Simulation summary

compound & symmetry & theory & result \\
\hline
Cd(NH3)2Br2 & Cmm2 & r2SCAN+rVV10 & V/N 13.3 Å^3/atom \\
BaIn4I6 & I4/mmm & r2SCAN+rVV10 & calculated density 5.17 g/cm3; energy relative to the most stable decomposition products 56 meV atom⁻¹; cohesive energy 2.85 eV/atom \\
orthorhombic InS & Pnnm & r2SCAN, averaged at 300 K & direction-averaged hole mass 0.41 m0 \\
Li4CuCl5 & I4/mmm & r2SCAN+rVV10 & calculated density 2.73 g/cm3; energy relative to the most stable decomposition products 38 meV atom⁻¹; cohesive energy 3.51 eV/atom \\